DFT results

A surface Si atom (bonded to 3 Si, and to Si of the adsorbate; level with the adsorbate-free surface's top heavy atom) beside the adsorbed product of the step Si-H* + SiH3(NiPr2) → Si-SiH3* + HNiPr2 on H-covered Si(100)-p(2×1) with all dimers doubly occupied (one H per dimer Si) (coverage 0.85 × 10¹⁴ cm⁻²) was studied in r2SCAN on r2SCAN+rVV10 geometries (remark: the product may have lower forms), where its ground-state QTAIM charge of Si equals 0.06 e and its final-state partial charge on Si from Bader analysis, including the charge of the core hole equals -1.52 e. A surface Si atom (bonded to 3 O, and to O of the adsorbate; 1.5 Å below the adsorbate-free surface's top heavy atom) beside reacted EtCOOH (turned into C4H9O2 (with CH3 from the slab, on Si)) on a-SiO₂ with CH₃ bonded to surface Si at 4.1 groups/nm² (coverage 0.69 × 10¹⁴ cm⁻²) was studied in r2SCAN on r2SCAN+rVV10 geometries (remark: one small patch, and a learned potential made the glass; other products may be lower), where its ground-state QTAIM charge of Si equals 3.21 e and its final-state partial charge on Si from Bader analysis, including the charge of the core hole equals 3.43 e.